formula & symmetry & case & method & remark & isotropic ¹³⁹La hyperfine coupling a [MHz] & axial ¹³⁹La hyperfine coupling b (A∥ = a + 2b) [MHz] \\
\hline
hexagonal lanthanum(III) oxide & No. 164 & vacancy-zirconium pair (VO–ZrLa), charge +2, spin 1/2, on the O site with 4 La at a mean 2.39 Å, about C3v symmetry, nucleus: La with 6 O at 2.36 to 2.65 Å, with the most spin, mean of 3 alike & PBEsol on HSE06 geometries & hardly checked against measurements for such a metal; the orbital term is left out, and may be large; the isotropic part lacks core polarization & 218 & 23.0 \\